Computed values

GGA-PBEsol predicts that Ni3Cr (I4/mmm) (remark: not the ground state) has a density of states within about 0.2 eV of the Fermi level of 0.956 states/eV per atom, a mean Fermi velocity of 2.451 10⁵ m/s, a spin polarisation near the Fermi level of 36.84 % and a largest spin moment on one atom of 1.237 μB. GGA-PBE predicts that tetragonal BaCaMn2O6 (P4/mmm) ((001)-plane biaxial strain: +1%) (remark: not the ground state; doubtful) has a density of states within about 0.2 eV of the Fermi level of 0.288 states/eV per atom and a spin polarisation near the Fermi level of 92.87 %.